Within r²SCAN, monoclinic Pd₆Pt₂Sn (C2/m) is found to have a real part of the dielectric function at 633 nm of -13 and an imaginary part of the relative permittivity at 633 nm of 20. tetragonal Mg₃PdAu₂ (P4/mmm) was studied in r²SCAN, where its absorptive part ε_2 of the interband dielectric function averaged from 800 to 2500 nm equals 30. Within r²SCAN, orthorhombic Rh₂CuZn₃ (Cmmm) is found to have an absorption cross section per unit volume of a small sphere in water from 400 to 700 nm of 18 μm²/μm³ and an absorption cross section per unit volume of a small sphere in water from 700 to 1350 nm of 5.1 μm²/μm³. Within r²SCAN, monoclinic TlCdO(AsO₄) (C2/c) is found to have an average Bader volume per Tl atom of 15.7 Å³, an average Bader volume per Cd atom of 15.8 Å³, an average Bader volume per As atom of 8.0 Å³ and an average Bader volume per O atom of 14.5 Å³. V6CoPt (Pm-3) was studied in r²SCAN, where its ΔE_f equals -0.31 eV/atom. Within r²SCAN+rVV10, rhombohedral BiInSe₂ (R3m) is found to have a linear pressure coefficient of E_g of -195 meV/GPa, a theoretical band-gap deformation potential dE_g/d ln V of 5.62 eV, a theoretical volume deformation potential of the minimum direct band gap of 5.62 eV and a bulk modulus (K) of 28.8 GPa. orthorhombic C₅H₅AgClN₃O₃ (P2₁2₁2) was studied in r²SCAN+rVV10, where its zz component of the Ag electric-field-gradient tensor in its principal axis system equals -12.0 ×10²¹ V/m², its (V_xx − V_yy)/V_zz at the Ag site equals 0.58, its zz component of the Cl electric-field-gradient tensor in its principal axis system equals 33.6 ×10²¹ V/m², its (V_xx − V_yy)/V_zz at the Cl site equals 0.16, its absolute value of eQV_zz/h at the chlorine nucleus equals 66.4 MHz and its position of the highest-frequency peak in the chlorine NQR spectrum equals 33.4 MHz. Within r²SCAN, the 99Ru Mössbauer effect in cubic ScCoRuSn (F-43m) is found to have a Ru IS vs. Ru metal of -0.48 mm/s, a quadrupolar coupling constant at the Ru nucleus of 0.06 mm/s, a zz component of the Ru electric-field-gradient tensor in its principal axis system of 0.74 ×10²¹ V/m² and a (V_xx − V_yy)/V_zz at the Ru site of 0.00. Within r²SCAN+SOC, orthorhombic Na₂(SH)(SeH) (Pmc2₁) is found to have a r²SCAN energy gap with spin-orbit interaction of 3.22 eV. Within r²SCAN, Ac2RuO6H (P21/c) is found to have an average Bader volume per Ac atom of 22.0 Å³, an average Bader volume per Ru atom of 9.8 Å³, an average Bader volume per O atom of 14.5 Å³ and an average Bader volume per H atom of 1.1 Å³. Within r²SCAN, cubic PdPt₆Cu (Fm-3m) is found to have a ΔE_f of -0.09 eV/atom. monoclinic Cs₂TaCl₄F₂ (C2/m) was studied in HSE, where its largest magnitude of the magnetisation integrated over one Ta-centred atomic sphere equals 0.34 Bohr magnetons.